| Compound | Symmetry | Method | Result |
|---|---|---|---|
| Ga5Ge2 | Pbca | DFT-r2SCAN | computed E$_g$ (direct) 1.06 eV |
| BaIn2ZrSe6 | P-1 | DFT-r2SCAN | computed E$_g$ (direct) 1.35 eV |
| CaBi(PO$_4$)Cl$_2$ | No. 2 | DFT-HSE06 | computed E$_g$ (direct) 4.73 eV |
| WSbO$_5$ | No. 7 | r2SCAN+rVV10 | computed E$_g$ (direct) 1.63 eV |
| CdCo$_3$S$_4$ | No. 215 | DFT-HSE06 | computed E$_g$ (direct) 3.05 eV |
| Yb2MoN4 | P21212 | DFT-r2SCAN | computed E$_g$ (direct) 0.18 eV |
| AcS$_2$ | No. 12 | DFT-HSE06 | computed E$_g$ (direct) 2.21 eV |
| Mg$_3$V$_7$Si$_5$O$_{20}$ | No. 12 | r2SCAN+U | computed E$_g$ (direct) 2.61 eV |
| Ni$_8$MnAlO$_8$(BO$_3$)$_2$ | No. 6 | DFT-HSE06 | computed E$_g$ (direct) 1.22 eV; mass per unit volume 5.55 g cm⁻³; E$_{hull}$ (compound itself excluded from the hull) 42 meV atom⁻¹ |
| BaAl$_2$O$_3$(TeO$_3$) | No. 2 | DFT-r2SCAN | computed E$_g$ (direct) 0.32 eV |
| Ca$_{10}$(PO$_4$)$_6$S | No. 147 | DFT-HSE06 | computed E$_g$ (direct) 5.20 eV |
| CaBi$_2$SiO$_6$ | No. 1 | DFT-r2SCAN | computed E$_g$ (direct) 3.44 eV |